Relaxed structures from a DFT study of interstitial Li at the C core of the 30° Shockley partial in SiC (F-43m)

They can include metastable forms and reference structures, such as a clean host or a free molecule. Learned potentials proposed many of the starting structures, and made any amorphous part.

The defect in the dipole's cell (C288LiSi288, net moment 0.9 μB), relaxed in r2SCAN:
577
Lattice="16.4965 -15.1155 0.7512 15.6266 15.1155 -0.6638 0 0 12.3218" pbc="T T T"
C 9.608 7.23 -0.277
Si 20.34 5.345 -0.168
C 20.322 7.225 -0.172
Si 11.405 7.855 -0.192
Si 22.092 7.857 -0.226
C 11.423 9.749 -0.171
Si 13.276 2.825 -0.096
C 13.222 4.71 -0.147
C 18.573 4.713 -0.127
Si 15.004 5.336 -0.126
C 14.986 7.222 -0.135
Si 16.765 7.846 -0.129
C 16.768 9.733 -0.103
Si 13.218 10.37 -0.109
Si 18.543 10.352 -0.12
C 18.559 12.237 -0.065
Si 11.682 0.298 0.047
C 13.266 12.261 -0.037
Si 15.063 12.896 -0.016
C 9.986 -0.376 0.137
Si 9.996 -2.267 0.237
Si 20.632 -2.187 0.177
C 22.52 -5.332 0.315
C 24.321 -2.759 0.331
Si 8.253 -4.816 0.37
Si 24.313 -4.679 0.385
C 8.273 -2.991 0.364
C 6.463 -5.392 0.457
Si 4.692 -2.267 0.568
Si 26.147 -2.173 0.651
C 4.697 -0.373 0.723
C 31.68 -0.323 0.847
Si 3.02 0.314 0.762
Si 29.924 0.317 0.898
C 3.236 2.204 0.915
C 26.303 -0.285 0.953
Si 5.056 2.817 0.979
Si 26.523 2.895 1.137
C 5.1 4.707 1.055
C 26.545 4.767 1.17
Si 6.905 5.323 1.188
Si 8.709 7.874 1.238
C 7.361 -0.493 1.266
C 8.789 2.145 1.317
C 24.752 2.348 1.256
C 10.525 4.702 1.323
Si 22.994 5.386 1.287
C 22.984 7.255 1.297
Si 10.575 2.812 1.384
Si 21.271 2.844 1.399
C 15.903 4.709 1.423
C 21.236 4.728 1.364
Si 12.317 5.334 1.377
Si 17.678 5.336 1.414
C 12.303 7.225 1.361
C 17.657 7.221 1.406
Si 14.092 7.849 1.403
Si 19.432 7.845 1.38
C 14.104 9.74 1.431
C 19.43 9.728 1.401
Si 15.889 10.365 1.448
C 23.087 -0.309 1.489
Si 19.601 0.318 1.548
C 14.18 2.194 1.468
C 19.516 2.204 1.462
Si 15.954 2.823 1.469
C 15.928 12.257 1.512
Si 17.711 12.888 1.504
C 12.529 -0.327 1.622
C 17.845 -0.319 1.581
Si 9.002 0.268 1.581
Si 14.286 0.308 1.583
Si 24.726 0.529 1.591
C 14.401 -12.903 1.694
Si 16.182 -12.271 1.675
C 16.231 -10.382 1.733
Si 18.016 -9.753 1.745
Si 16.222 -4.719 1.74
C 16.174 -2.835 1.688
Si 12.616 -2.213 1.709
Si 17.944 -2.204 1.683
Si 12.69 -9.736 1.781
C 12.691 -7.856 1.8
C 18.033 -7.865 1.766
Si 14.466 -7.231 1.768
Si 19.82 -7.237 1.801
C 14.447 -5.348 1.755
C 19.812 -5.347 1.78
Si 10.892 -4.738 1.821
Si 21.598 -4.711 1.827
C 10.858 -2.856 1.787
C 21.557 -2.823 1.761
Si 7.357 -2.305 1.844
Si 23.333 -2.159 1.783
C 23.415 -7.886 1.915
Si 9.136 -7.248 1.899
C 9.125 -5.378 1.912
C 25.219 -5.33 1.961
Si 5.577 -4.773 2.015
C 5.59 -2.901 2.048
Si 27.025 -4.727 2.109
Si 5.795 0.271 2.143
C 27.064 -2.833 2.186
Si 28.88 -2.217 2.263
C 2.174 -0.33 2.29
Si 0.43 0.315 2.334
C 29.028 -0.322 2.416
Si 27.294 0.325 2.504
C 5.987 2.15 2.507
C 27.378 2.226 2.646
Si 25.661 5.386 2.733
Si 7.818 2.749 2.781
Si 23.89 2.948 2.825
C 7.813 4.665 2.759
C 23.877 4.801 2.816
Si 9.608 5.324 2.836
C 9.608 7.229 2.804
C 22.164 2.225 2.939
C 13.22 4.707 2.933
Si 20.342 5.347 2.912
C 14.987 7.223 2.945
C 20.324 7.229 2.908
Si 11.403 7.856 2.888
Si 22.095 7.863 2.854
C 11.419 9.751 2.91
Si 22.222 0.332 3.039
C 11.485 2.184 2.963
C 16.857 2.197 3.02
Si 13.269 2.82 2.987
Si 18.619 2.83 2.996
C 18.574 4.715 2.953
Si 15.003 5.335 2.955
Si 16.768 7.849 2.951
C 16.776 9.739 2.976
Si 13.214 10.371 2.973
Si 18.556 10.362 2.959
C 13.257 12.263 3.047
C 18.598 12.256 3.012
C 15.193 -0.322 3.127
C 20.486 -0.31 3.115
Si 11.59 0.302 3.135
Si 16.946 0.311 3.107
Si 15.051 12.895 3.067
C 17.058 -12.905 3.204
Si 18.852 -12.274 3.216
C 13.513 -2.842 3.248
C 18.855 -2.833 3.247
Si 15.274 -2.206 3.217
C 9.791 -0.344 3.218
Si 13.527 -12.265 3.254
C 13.567 -10.376 3.305
C 18.905 -10.386 3.284
Si 20.7 -9.762 3.338
Si 15.346 -9.748 3.283
C 15.355 -7.862 3.304
Si 17.135 -7.233 3.303
C 11.787 -5.359 3.345
C 17.121 -5.348 3.289
Si 13.555 -4.723 3.297
Si 18.901 -4.718 3.303
Si 9.947 -2.221 3.318
Si 20.628 -2.193 3.262
C 10.032 -7.865 3.412
C 20.722 -7.868 3.353
Si 11.803 -7.235 3.353
Si 22.515 -7.235 3.427
C 22.521 -5.329 3.394
C 24.33 -2.749 3.408
C 6.457 -5.377 3.539
Si 8.219 -4.737 3.456
Si 24.316 -4.675 3.463
C 8.179 -2.815 3.455
Si 4.764 -2.25 3.631
Si 26.176 -2.185 3.729
C 4.942 -0.354 3.727
Si 3.138 0.302 3.813
C 31.648 -0.324 3.935
C 26.419 -0.317 4.046
Si 29.901 0.318 3.989
Si 24.772 0.527 3.956
C 3.26 2.196 3.99
Si 5.07 2.813 4.05
C 5.105 4.708 4.13
Si 26.536 2.903 4.222
C 24.781 2.342 4.342
C 26.551 4.772 4.252
Si 6.907 5.324 4.259
Si 8.709 7.876 4.317
C 8.752 2.127 4.408
C 10.518 4.694 4.405
C 21.234 4.729 4.444
Si 22.992 5.39 4.374
C 12.302 7.223 4.441
C 22.983 7.257 4.378
C 14.185 2.194 4.545
C 19.512 2.205 4.542
Si 10.559 2.798 4.467
Si 15.956 2.823 4.548
Si 21.267 2.845 4.482
C 15.905 4.71 4.502
Si 12.314 5.33 4.457
Si 17.679 5.336 4.493
C 17.657 7.221 4.486
Si 14.092 7.848 4.482
Si 19.432 7.845 4.46
C 14.105 9.74 4.509
C 19.428 9.726 4.485
Si 15.891 10.366 4.526
C 23.196 -0.273 4.594
Si 14.288 0.308 4.643
Si 19.589 0.319 4.638
C 15.933 12.258 4.585
Si 17.717 12.892 4.571
C 12.533 -0.328 4.667
C 17.838 -0.319 4.665
C 14.394 -12.902 4.776
Si 16.178 -12.269 4.755
C 16.229 -10.38 4.814
Si 18.015 -9.75 4.825
C 18.033 -7.862 4.847
C 14.448 -5.347 4.838
Si 16.222 -4.719 4.822
C 10.857 -2.857 4.839
C 16.173 -2.835 4.771
C 21.573 -2.809 4.84
Si 12.614 -2.214 4.775
Si 17.942 -2.204 4.765
Si 8.933 0.262 4.822
Si 12.694 -9.733 4.863
C 12.693 -7.854 4.883
Si 14.467 -7.23 4.85
Si 19.821 -7.234 4.88
C 19.816 -5.343 4.86
Si 10.892 -4.738 4.886
Si 21.604 -4.703 4.906
Si 23.362 -2.141 4.871
C 23.416 -7.884 4.993
Si 9.137 -7.249 4.96
C 9.126 -5.381 4.958
C 25.218 -5.329 5.042
Si 5.573 -4.774 5.104
Si 7.338 -2.298 5.105
Si 27.023 -4.727 5.195
C 5.577 -2.905 5.154
C 27.059 -2.834 5.28
C 2.195 -0.325 5.325
Si 28.873 -2.21 5.351
Si 0.443 0.315 5.385
Si 5.721 0.29 5.365
C 29.003 -0.315 5.52
Si 27.247 0.337 5.604
C 5.957 2.177 5.606
C 7.339 -0.488 5.681
C 27.377 2.231 5.733
C 7.808 4.678 5.839
Si 25.656 5.389 5.813
Si 7.799 2.77 5.853
Si 23.895 2.906 5.894
C 23.881 4.779 5.891
Si 9.608 5.329 5.915
C 9.609 7.233 5.884
Si 22.092 7.858 5.935
C 11.506 2.186 6.037
C 22.161 2.226 6.014
C 13.225 4.712 6.013
C 18.573 4.714 6.034
Si 15.006 5.337 6.035
Si 20.34 5.345 5.993
C 14.988 7.224 6.026
C 20.322 7.225 5.989
Si 16.767 7.848 6.031
Si 11.405 7.856 5.968
C 11.424 9.75 5.99
Si 18.546 10.357 6.039
Si 22.256 0.344 6.101
C 16.854 2.197 6.102
Si 13.279 2.826 6.064
Si 18.617 2.829 6.078
C 16.771 9.736 6.057
Si 13.218 10.371 6.052
C 18.566 12.244 6.093
C 13.267 12.262 6.124
Si 15.064 12.897 6.144
C 15.176 -0.32 6.208
C 20.503 -0.304 6.179
Si 11.673 0.301 6.2
Si 16.937 0.31 6.189
C 17.063 -12.905 6.278
Si 13.526 -12.265 6.338
Si 18.857 -12.274 6.289
C 13.503 -2.837 6.328
C 18.858 -2.831 6.326
Si 15.268 -2.205 6.297
Si 20.632 -2.187 6.337
C 9.976 -0.361 6.277
C 13.568 -10.376 6.387
C 18.907 -10.386 6.36
Si 20.702 -9.764 6.413
Si 15.346 -9.747 6.364
C 15.357 -7.862 6.385
C 20.723 -7.87 6.434
Si 11.799 -7.231 6.433
Si 17.136 -7.232 6.384
C 11.778 -5.351 6.426
C 17.123 -5.347 6.369
Si 13.549 -4.72 6.377
Si 18.903 -4.717 6.383
Si 9.992 -2.253 6.392
C 10.024 -7.852 6.493
Si 22.514 -7.233 6.504
C 22.519 -5.33 6.474
Si 8.254 -4.816 6.53
Si 24.313 -4.678 6.545
C 8.274 -2.992 6.525
C 24.321 -2.759 6.492
C 6.464 -5.391 6.618
Si 4.701 -2.247 6.708
Si 26.147 -2.172 6.812
C 4.721 -0.346 6.807
Si 3.035 0.318 6.904
C 31.681 -0.322 7.007
C 26.303 -0.284 7.115
Si 29.925 0.318 7.059
C 3.239 2.209 7.079
Si 5.058 2.824 7.131
C 5.102 4.713 7.221
Si 26.523 2.895 7.298
C 26.545 4.767 7.331
Si 6.904 5.34 7.332
C 7.368 -0.497 7.423
C 24.752 2.348 7.417
Si 22.994 5.387 7.448
Si 8.711 7.88 7.396
C 8.802 2.157 7.453
Si 10.587 2.817 7.533
C 10.53 4.708 7.482
C 21.236 4.729 7.525
Si 12.322 5.338 7.536
C 12.306 7.228 7.522
C 22.984 7.256 7.458
Si 19.433 7.847 7.54
C 23.087 -0.309 7.65
C 14.182 2.195 7.629
C 19.516 2.205 7.623
Si 15.955 2.824 7.63
Si 21.271 2.844 7.56
C 15.904 4.711 7.584
Si 17.679 5.337 7.574
C 17.658 7.223 7.567
Si 14.095 7.852 7.563
C 14.106 9.743 7.591
C 19.431 9.731 7.562
Si 15.891 10.367 7.608
C 17.845 -0.319 7.742
Si 9.009 0.275 7.728
Si 14.287 0.309 7.741
Si 19.601 0.319 7.709
C 15.932 12.259 7.672
Si 17.716 12.891 7.66
Si 16.182 -12.27 7.834
C 16.174 -2.835 7.849
Si 17.944 -2.204 7.844
C 12.529 -0.325 7.778
Si 24.726 0.529 7.753
C 14.401 -12.902 7.855
C 16.231 -10.382 7.894
Si 18.016 -9.752 7.904
Si 12.691 -9.736 7.942
C 18.033 -7.864 7.927
Si 14.467 -7.23 7.929
C 14.448 -5.348 7.916
C 19.812 -5.347 7.941
Si 16.222 -4.719 7.9
C 10.858 -2.853 7.943
C 21.557 -2.822 7.922
Si 12.616 -2.211 7.868
Si 23.333 -2.158 7.944
C 12.692 -7.856 7.961
Si 19.82 -7.236 7.96
Si 10.892 -4.736 7.979
Si 21.598 -4.71 7.987
Si 7.362 -2.306 8.004
C 23.415 -7.876 8.073
Si 9.137 -7.247 8.06
C 9.125 -5.378 8.073
C 25.22 -5.327 8.122
Si 5.576 -4.767 8.172
C 5.589 -2.889 8.202
Si 5.771 0.253 8.235
Si 27.026 -4.724 8.27
C 27.065 -2.832 8.347
Si 28.881 -2.216 8.423
C 2.187 -0.327 8.441
Si 0.436 0.315 8.49
C 29.029 -0.321 8.577
Si 27.295 0.325 8.665
C 6.007 2.156 8.675
C 27.378 2.226 8.807
Si 7.858 2.837 8.867
C 7.821 4.705 8.911
Si 25.661 5.386 8.894
Si 23.89 2.948 8.986
C 23.877 4.801 8.977
Si 9.623 5.342 8.993
C 9.613 7.239 8.964
Si 11.407 7.861 9.049
Si 22.094 7.866 9.014
C 11.485 2.185 9.121
C 22.164 2.225 9.1
Si 13.272 2.822 9.147
C 13.221 4.709 9.094
C 18.575 4.715 9.114
Si 15.005 5.336 9.116
Si 20.342 5.348 9.073
C 14.988 7.224 9.106
C 20.324 7.23 9.069
Si 16.769 7.85 9.112
C 16.777 9.74 9.137
C 11.422 9.755 9.071
Si 13.216 10.373 9.134
Si 18.557 10.363 9.12
Si 22.222 0.332 9.2
C 16.857 2.197 9.181
Si 18.619 2.83 9.157
C 13.259 12.265 9.207
C 18.599 12.259 9.172
Si 15.054 12.896 9.226
C 15.192 -0.321 9.287
C 20.486 -0.31 9.276
Si 11.601 0.304 9.291
Si 16.946 0.311 9.268
C 17.057 -12.905 9.363
Si 13.528 -12.264 9.415
Si 18.848 -12.27 9.371
C 18.906 -10.383 9.445
Si 15.346 -9.747 9.444
C 17.122 -5.348 9.45
C 13.513 -2.841 9.408
C 18.855 -2.833 9.408
Si 15.274 -2.206 9.377
Si 20.628 -2.193 9.423
C 9.804 -0.345 9.375
C 13.567 -10.376 9.466
Si 20.699 -9.756 9.497
C 15.355 -7.861 9.465
C 20.722 -7.865 9.515
Si 11.804 -7.235 9.513
Si 17.135 -7.232 9.464
C 11.787 -5.358 9.505
Si 13.555 -4.723 9.457
Si 18.902 -4.718 9.464
Si 9.952 -2.227 9.476
C 10.032 -7.864 9.573
Si 22.515 -7.232 9.588
C 22.522 -5.328 9.556
Si 8.219 -4.737 9.617
Si 24.317 -4.674 9.625
C 8.18 -2.814 9.617
C 24.331 -2.748 9.569
C 6.455 -5.372 9.699
Si 4.765 -2.252 9.789
Si 26.177 -2.184 9.89
C 4.947 -0.346 9.887
Si 3.133 0.306 9.97
C 31.654 -0.323 10.093
Si 29.904 0.318 10.149
Si 24.772 0.527 10.117
C 3.252 2.199 10.148
C 26.419 -0.317 10.207
Li 6.987 1.169 10.208
Si 5.042 2.831 10.213
C 5.106 4.713 10.292
Si 26.537 2.903 10.383
C 26.551 4.772 10.413
Si 6.908 5.329 10.425
C 24.781 2.342 10.503
Si 22.992 5.39 10.535
C 22.983 7.258 10.538
Si 8.711 7.878 10.479
C 8.75 2.128 10.571
Si 10.567 2.799 10.626
Si 21.267 2.845 10.643
C 10.516 4.694 10.566
C 21.234 4.73 10.605
Si 12.316 5.33 10.618
C 12.302 7.223 10.602
C 17.657 7.221 10.647
Si 14.093 7.848 10.643
Si 19.431 7.845 10.621
C 19.427 9.727 10.646
C 14.183 2.194 10.707
C 19.512 2.205 10.703
Si 15.956 2.823 10.709
C 15.904 4.71 10.664
Si 17.679 5.336 10.654
C 14.105 9.74 10.67
Si 15.891 10.365 10.687
C 15.933 12.258 10.746
Si 17.718 12.89 10.733
C 12.534 -0.328 10.829
C 17.838 -0.319 10.826
C 23.196 -0.273 10.755
Si 14.29 0.307 10.805
Si 19.589 0.319 10.799
C 14.394 -12.902 10.936
Si 16.177 -12.269 10.916
C 16.173 -2.835 10.932
Si 12.616 -2.215 10.937
Si 17.942 -2.204 10.926
C 16.229 -10.381 10.975
Si 12.694 -9.733 11.024
Si 18.014 -9.749 10.986
C 12.693 -7.854 11.044
C 18.033 -7.861 11.008
Si 14.467 -7.23 11.011
Si 19.821 -7.233 11.042
C 14.447 -5.347 10.999
C 19.816 -5.342 11.022
Si 10.893 -4.741 11.047
Si 16.222 -4.719 10.983
C 10.858 -2.859 11
C 21.574 -2.809 11.002
Si 23.362 -2.141 11.032
Si 9.011 0.235 11.002
Si 9.137 -7.25 11.121
C 9.126 -5.381 11.119
Si 21.605 -4.703 11.068
C 23.417 -7.883 11.155
C 25.218 -5.328 11.203
Si 5.572 -4.774 11.266
C 5.574 -2.9 11.32
Si 7.338 -2.301 11.265
Si 27.024 -4.726 11.356
C 27.06 -2.833 11.441
Si 28.874 -2.21 11.512
C 2.2 -0.326 11.489
Si 0.443 0.314 11.547
Si 5.631 0.22 11.621
C 29.005 -0.315 11.68
C 7.326 -0.48 11.83
Si 27.248 0.337 11.765
C 5.945 2.144 11.759
C 27.378 2.231 11.893
C 7.806 4.673 12.002
Si 25.656 5.388 11.974
Si 7.817 2.774 12.057
Si 23.895 2.906 12.054
C 23.881 4.779 12.052
Si 9.609 5.327 12.079
C 11.498 2.183 12.201
C 22.161 2.226 12.175
Si 18.617 2.829 12.239
C 20.503 -0.304 12.34
Si 22.256 0.344 12.262
C 16.854 2.196 12.263
C 17.061 -12.906 12.439
C 15.176 -0.321 12.37
Si 16.937 0.31 12.35
Si 13.526 -12.265 12.499
Si 18.852 -12.274 12.453
C 13.568 -10.376 12.548
C 18.907 -10.386 12.521
Si 15.346 -9.748 12.525
C 15.356 -7.862 12.546
Si 17.136 -7.232 12.545
C 17.123 -5.348 12.53
Si 13.549 -4.72 12.538
Si 18.903 -4.717 12.544
C 13.502 -2.837 12.49
C 18.858 -2.831 12.487
Si 15.268 -2.205 12.459
Si 20.7 -9.762 12.579
C 20.722 -7.869 12.595
Si 11.799 -7.231 12.594
C 11.778 -5.352 12.587
C 10.023 -7.852 12.654
Si 22.515 -7.236 12.669
